DFT results

[LAK] D022 vanadium trialuminide, point defect Sc(Al) (site 1 of 2), 1 in 27 (remark: doubtful: it includes the strain energy of another functional's geometry): substitution energy = 0.67 eV
[PBEsol] monoclinic Ba2LuBiO6 (barium lutetium bismuth oxide) in C2/m, #12, point defect Ge(Bi), 1 in 4: substitution energy = -0.61 eV
[PET-OMAD-S (machine-learned potential)] tetragonal ditantalum silicide in I4/mcm, #140, point defect Pb(Si), 1 in 8: substitution energy = 4.44 eV
[SevenNet-0 (machine-learned potential)] monoclinic ordered Sn0.0625Ge0.375Si0.5625 in Pm, #6, point defect Ga(Si) (site 1 of 9), 1 in 18: substitution energy = 0.07 eV
[PET-OMat-S+D3(BJ) (machine-learned potential)] BaCF in C2/m, P substituting for C, 1 in 8: substitution energy = 0.87 eV
[LDA] tetragonal Ga2S2Se in I41md, #109, point defect Sn(Ga), 1 in 12 (remark: doubtful: it includes the strain energy of another functional's geometry): substitution energy = 1.88 eV
[r²SCAN+D3(BJ)] triclinic MgGaAlSe2Te2 in P1, #1, point defect Br(Se) (site 1 of 2), 1 in 10 (remark: doubtful: it includes the strain energy of another functional's geometry): substitution energy = 0.88 eV
[r²SCAN+rVV10+SOC] monoclinic Sb2AsS2 in C2/m, #12, point defect Ru(S) (3-fold site), 1 in 12 (remark: doubtful: it includes the strain energy of another functional's geometry): substitution energy = 2.77 eV
[HSE06] CuBiO2 in P-1, Ni substituting for Cu (site 2 of 2), 1 in 6 (remark: doubtful: it includes the strain energy of another functional's geometry): substitution energy = -0.21 eV
[r²SCAN+D3(BJ)] monoclinic ordered YSc1.5In0.5N3 in C2, #5, point defect C(N) (site 1 of 3), 1 in 18: substitution energy = 4.04 eV
[r2SCAN] La6RhCo2 in P-31m, Zr substituting for La, 1 in 18: substitution energy = 0.67 eV
[PBEsol] chalcopyrite copper indium ditelluride, point defect Hf(In), 1 in 8: substitution energy = 0.56 eV
[HSE06] rhombohedral MgTi2C (magnesium titanium carbide) in R3m, #160, point defect P(C), 1 in 7: substitution energy = 0.42 eV
[vdW-DF-C09] K2NiF4-type C2S, point defect Au(Ca), 1 in 10 (remark: doubtful: it includes the strain energy of another functional's geometry): substitution energy = 8.90 eV
[HSE06] In5Al3As8 in Cm, Ge substituting for Al (site 2 of 3), 1 in 6 (remark: doubtful: it includes the strain energy of another functional's geometry): substitution energy = 1.91 eV
[PET-MAD-S 1.6 (machine-learned potential)] rhombohedral Li2BaMg2Si2 (lithium barium magnesium silicide) in R-3m, #166, point defect Au(Li), 1 in 14: substitution energy = -0.41 eV
[r²SCAN+rVV10] Hf4SnS7Se3 in P3m1, Bi substituting for Hf (site 3 of 4), 1 in 12: substitution energy = 5.30 eV
[PET-OMAD-S (machine-learned potential)] AgC2N2H4S in P-1, P substituting for N (2-fold site), 1 in 12: substitution energy = 1.47 eV
[HSE06+D3(BJ)] 4Hc-TaSe2 in P63mc, Sn substituting for Ta (site 1 of 2), 1 in 12 (remark: doubtful: it includes the strain energy of another functional's geometry): substitution energy = 3.69 eV
[MACE-MPA-0 (machine-learned potential)] monoclinic intermetallic MgY2Ni9 in C2/m, #12, point defect Hf(Y), 1 in 6: substitution energy = -0.24 eV
[HSE06] orthorhombic manganese monoboride in Cmcm, #63, point defect Zr(Mn), 1 in 12 (remark: doubtful): substitution energy = -0.31 eV
[PET-OMat-S (machine-learned potential)] Pd3Ge in I4/mcm, Ag substituting for Pd (13-fold site), 1 in 24: substitution energy = 0.71 eV
[HSE06] hexagonal Nb6CN5 in P-6m2, #187, point defect P(N) (site 2 of 3), 1 in 20: substitution energy = 2.78 eV
[r2SCAN] B1 yttrium mononitride, point defect La(Y), 1 in 27: substitution energy = 1.41 eV